First-principles data

* HgPbS4SnZn [Pmm2]: MS0 (remark: doubtful: it includes the strain energy of another functional's geometry) E_mix (ref. Pb2HgSnS4 and Zn2HgSnS4, both Pmm2) 30.31 meV atom⁻¹